Computed values

[DFT-PBEsol] CuF2 in P42/mnm, +2.4% biaxial strain in the (001) plane: net magnetic moment = 0.33 μB/atom
[BLYP] FeCoZnSi in No. 216, at 6 GPa: net magnetic moment = 0.87 μB/atom
[DFT-r2SCAN] MnFe2CoB2 in Cm, +1.6% biaxial strain in the (001) plane: net magnetic moment = 1.54 μB/atom
[DFT-PBE] CoRu in Pmm2: net magnetic moment = 0.24 μB/atom
[HSEsol] Pr₃InO in No. 221: net magnetic moment = 1.33 μB/atom
[DFT-PBEsol] La2CoO4 in I4/mmm, -1% biaxial strain in the (001) plane: net magnetic moment = 0.21 μB/atom
[PBE+D3(BJ)] TiReSe₄ in No. 187, at 1 GPa (remark: doubtful): net magnetic moment = 0.00 μB/atom
[DFT (LDA)] L12 Fe₃Pd: net magnetic moment = 1.40 μB/atom
[PW91] Fe₂PtCo in No. 47: net magnetic moment = 1.82 μB/atom
[DFT-PBEsol] Co7Cu3 in Amm2, +2% uniaxial strain along [010], other dimensions held: net magnetic moment = 1.11 μB/atom
[DFT (LDA)] alpha-MnS, constrained to the CdS lattice: net magnetic moment = 2.47 μB/atom
[DFT-PBE] TaFePtNi in No. 99: net magnetic moment = 0.87 μB/atom
[DFT-HSE06] Zr2WVO8 in Cmmm, -1.5% biaxial strain in the (001) plane: net magnetic moment = 0.25 μB/atom
[DFT-PBE] BaMnGe in No. 129: net magnetic moment = 0.00 μB/atom
[DFT-r2SCAN] NaMn₅F₁₂ in No. 65: net magnetic moment = 1.33 μB/atom
[rSCAN] CoIr3Ni2Si3 in P3m1: net magnetic moment = 0.25 μB/atom
[DFT-r2SCAN] La3V3Tl2C2 in P-4m2: net magnetic moment = 0.62 μB/atom
[RPBE] TaCoRe in No. 156: net magnetic moment = 0.72 μB/atom
[DFT-PBEsol] CoZnO₂ in No. 156 (remark: not the ground state): net magnetic moment = 0.75 μB/atom
[vdW-DF-C09] Sr₂RuSnO₆ in No. 87, uniaxial strain ∥ [100]: -1.2% (remark: not the ground state): net magnetic moment = 0.20 μB/atom
[DFT (LDA)] TiSiCSn in No. 25: net magnetic moment = 0.00 μB/atom
[PW91] TaVSe₂S₂, atomically thin sheet: net magnetic moment = 0.18 μB/atom
[vdW-DF-cx] RhCo3 in R-3m: net magnetic moment = 1.33 μB/atom
[DFT-PBEsol] MnPt₅Ni₆ in No. 123, (001) in-plane biaxial strain of -2%: net magnetic moment = 0.68 μB/atom